With HSE06 hybrid DFT, we obtain for C on O's site with added H near the interface of amorphous SiO2 on amorphous InGaZnO4 (model 2) (1.7 Å into the amorphous SiO2 from interface 1) (remark: one site in one model; not checked against measurements) a passivation reaction energy (negative if exothermic) exchanging atoms with H2 molecules (Fermi level at mid-gap of amorphous InGaZnO4) of -1.28 eV.

Calculations on N_O + H near the interface of amorphous HfO$_{2}$ on amorphous InGaZn$_{4}$O$_{7}$ (6.7 Å into the amorphous InGaZn4O7 from interface 1) with HSE06 hybrid DFT (remark: one site in one model; includes a wider rearrangement of the stack; the passivant doesn't stay bonded at the defect; its depth differs with its charge; not checked against measurements) yield a passivation reaction energy (negative if exothermic) exchanging atoms with H2 molecules (Fermi level at mid-gap of amorphous InGaZn4O7) of -1.84 eV.

Calculations on an O vacancy plus 2 extra H atoms near the interface between (001)-oriented bixbyite In$_{2}$O$_{3}$ and an amorphous Al$_{2}$O$_{3}$ overlayer (7.3 Å into the bixbyite In2O3 from interface 1) with HISS (remark: one site in one model; the passivant doesn't stay bonded at the defect; an unsure charge correction; not checked against measurements) yield a passivation reaction energy (negative if exothermic) exchanging atoms with H2 molecules (Fermi level at mid-gap of bixbyite In2O3) of -2.66 eV.

With HSE06 hybrid DFT, we obtain for W_Ga + H near the interface of amorphous Al$_{2}$O$_{3}$ on amorphous InGaZnO$_{4}$ (0.5 Å into the amorphous InGaZnO4 from interface 1) (remark: one site in one model; includes a wider rearrangement of the stack; the passivant doesn't stay bonded at the defect; not checked against measurements) a passivation reaction energy (negative if exothermic) exchanging atoms with H2 molecules (Fermi level at mid-gap of amorphous InGaZnO4) of -1.03 eV.

Calculations on oxygen-vacancy–hydrogen complex near the interface of an amorphous Al$_{2}$O$_{3}$ film on amorphous InGa$_{3}$Zn$_{2}$O$_{8}$ (1.1 Å into the amorphous InGa3Zn2O8 from interface 1) with HISS (remark: one site in one model; a lower structure may be missing; the passivant doesn't stay bonded at the defect; includes a wider rearrangement of the stack; an unsure charge correction; not checked against measurements) yield a passivation reaction energy (negative if exothermic) exchanging atoms with H2 molecules (Fermi level at mid-gap of amorphous InGa3Zn2O8) of -2.28 eV.